Computed values

Within GGA-PBEsol, the band of the O-H stretch of weakly hydrogen-bonded OH bonded to Hf and Si (one mode per cell) at the reacting site after the step O-HfCl3* + H2Se → O-HfCl2(SeH)* + HCl (earlier: HfCl4 binds at O-H and loses Cl as HCl) on SiO2(101) (α-cristobalite, 4.9 single silanols/nm²) (simulation cell of 1.6 nm²) (remark: the product may have lower forms) is found to have an average length of the stretching bonds of 0.997 Å.